Simulation summary

gaseous Hf(NEt2)3, name: tris(diethylamido)hafnium
functional: ωB97X-D3(BJ)
shortest distance from the central hafnium atom to a ligand nitrogen atom: 2.036 Å
maximum Hf–N distance (central atom to ligand): 2.054 Å
θ<sub>min</sub>(N–Hf–N): 109 deg
∠(N–Hf–N)_max: 118 deg

Mo(110), with half a layer of O in threefold hollows (2×1), surface Mo atom (bonded to O and 10 Mo, and to S of the adsorbate; 1.1 Å below the adsorbate-free surface's top heavy atom) beside intact adsorbed thiophene, coverage 0.89 per nm²
functional: r2SCAN+rVV10
bond distance R(Mo–O): 2.10 Å
smallest bonded Mo–Mo distance: 2.60 Å
longest Mo–Mo bond length: 3.24 Å
Mo–S(ads) bond length: 2.74 Å

initially bare TiN(100), after replacing 5.6 N per nm² by 3 Cl each, reaction N(surface) + 3 HCl(g) → 3 Cl(surface) + NH3(g), 0.71 nm² cell
functional: r2SCAN+rVV10
remark: not checked against measurements; a rebuilt layer, which a real surface needn't reach
coverage-averaged reaction energy, 0 → this coverage: -2.27 eV
average ΔE of reaction over the coverage range from 2.8 per nm² to the present coverage: -1.29 eV

bare copper(111), reaction [C4H4N]* + HfCp(NMe2)3 → NMe2* + [C4H4N]Hf(C5H5)(NMe2)2* (HfCp(NMe2)3 = (cyclopentadienyl)tris(dimethylamido)hafnium) at a full inhibitor layer of pyrrole (bound by pyrrole → C4H4N* + ½ H2; 4.0 per nm²), less one molecule per cell,, A = 1.48 nm² per cell
functional: rev-vdW-DF2//r2SCAN+rVV10
remark: not checked against measurements; a product has no bond to the surface, and might desorb
ΔE<sub>rxn</sub> (separated reactants → adsorbed products): -0.84 eV